DD-RSH-CAM predicts that a boron interstitial defect (B_i) in ordered Ga0.5Al0.5Sb (space group P-4m2) (ordered alloy) has a minimum B–Ga interatomic distance in charge state -1 of 2.04 Å.